{"compound": "gaseous HfCl3(acac)", "system": "name: (acetylacetonato)trichlorohafnium", "method": "G0W0@ωB97X-D3(BJ)//ωB97X-D3(BJ)", "remark": "not checked against measurements", "binding energy of occupied level 25, counted from the highest, with levels of like energy grouped [eV]": 24.1, "binding energy of occupied level 26, counted from the highest, with levels of like energy grouped [eV]": 24.9, "binding energy of occupied level 27, counted from the highest, with levels of like energy grouped [eV]": 25.7, "binding energy of occupied level 28, counted from the highest, with levels of like energy grouped [eV]": 32.6}
{"compound": "gaseous W(CO)5(SMe2)", "system": "name: pentacarbonyl(dimethyl sulfide)tungsten", "method": "G0W0@ωB97X-D3(BJ)//ωB97X-D3(BJ)", "remark": "not checked against measurements", "binding energy of occupied level 25, counted from the highest, with levels of like energy grouped [eV]": 33.4, "binding energy of occupied level 26, counted from the highest, with levels of like energy grouped [eV]": 34.2}
{"compound": "gaseous VCl3(NHtBu)", "system": "name: (tert-butylamido)trichlorovanadium", "method": "G0W0@ωB97X-D3(BJ)//ωB97X-D3(BJ)", "remark": "not checked against measurements", "binding energy of occupied level 25, counted from the highest, with levels of like energy grouped [eV]": 19.2, "binding energy of occupied level 26, counted from the highest, with levels of like energy grouped [eV]": 23.0, "binding energy of occupied level 27, counted from the highest, with levels of like energy grouped [eV]": 24.5, "binding energy of occupied level 28, counted from the highest, with levels of like energy grouped [eV]": 24.7, "binding energy of occupied level 29, counted from the highest, with levels of like energy grouped [eV]": 28.2}